cubic ScMnNiPt (space group F-43m), lattice parameters set to ScMnRhPt values / DFT-LDA / magnetization M: 1.07 μ_B/atom